Simulation summary

According to r2SCAN, copper atom replacing nickel at the Σ3 [1-10](112) symmetric tilt grain boundary in NiAl of CsCl type (X_Ni substitutional at the GB, distance to GB plane 2.4 Å, one X atom per 0.80 nm²) (remark: not checked against measurements) has a segregation energy E_seg (zero: solute substituting in bulk NiAl, negative: bound) of 0.05 eV.